Computed values

According to r2SCAN+rVV10, LaPdSn in P-62m has a theoretical band-gap energy of 0.0 eV.
At the DFT (r2SCAN) level, Sc6MgIr5 in Immm, no. 71 shows a modulus of rigidity (G) of 69 GPa and a Young's modulus of 181 GPa.